DFT results

r2SCAN predicts that InNiO3 (Pnma) has a lattice constant a of 5.299 Å, a lattice constant b of 7.469 Å, a lattice constant c of 5.081 Å, a density of 7.317 g/cm³, a mean distance to the nearest neighbour of 1.977 Å and a shortest distance between two atoms of 1.925 Å.